Computed values

[PBEsol+DMFT] HgMn3S2Te2 (space group Cm, #8), in the HgZn3S2Te2 lattice: largest paramagnetic-state d-shell local moment at long times = 4.410 μ_B, maximum short-time (τ = 0) d-shell moment = 4.463 μ_B
[PBEsol+DMFT] ordered MnP0.25As0.75 (space group Pm, #6), +3.6% [001] uniaxial strain, lateral dimensions fixed: largest paramagnetic-state d-shell local moment at long times = 1.623 μ_B, maximum short-time (τ = 0) d-shell moment = 2.430 μ_B, ratio of the quasiparticle effective mass to the band mass = 3.239
[PBEsol+DMFT] Sc6ZrTi (space group Pmm2): largest paramagnetic-state d-shell local moment at long times = 0.645 μ_B, maximum short-time (τ = 0) d-shell moment = 1.805 μ_B, ratio of the quasiparticle effective mass to the band mass = 1.126
[PBEsol+DMFT] RuAl2 (space group I4/mmm, #139), biaxial ε∥ = -0.75%, (100) plane: largest paramagnetic-state d-shell local moment at long times = 0.053 μ_B, maximum short-time (τ = 0) d-shell moment = 1.379 μ_B, ratio of the quasiparticle effective mass to the band mass = 1.099
[PBEsol+DMFT] Ru2RhNi2Ga5 (space group R-3m, #166), -0.5% axial strain in the [0001] direction: largest paramagnetic-state d-shell local moment at long times = 0.066 μ_B, maximum short-time (τ = 0) d-shell moment = 1.432 μ_B, ratio of the quasiparticle effective mass to the band mass = 1.191
[PBEsol+DMFT] Cu3Au-type PtNi3, -1.5% axial strain in the [110] direction: largest paramagnetic-state d-shell local moment at long times = 0.301 μ_B, maximum short-time (τ = 0) d-shell moment = 1.053 μ_B, ratio of the quasiparticle effective mass to the band mass = 1.923
[PBEsol+DMFT] RhMn3Ag2 (space group Amm2, #38) (remark: not the ground state): largest paramagnetic-state d-shell local moment at long times = 3.865 μ_B, maximum short-time (τ = 0) d-shell moment = 3.959 μ_B
[PBEsol+DMFT] Mn2CoPd9 (space group P4/mmm, #123): largest paramagnetic-state d-shell local moment at long times = 4.086 μ_B, maximum short-time (τ = 0) d-shell moment = 4.170 μ_B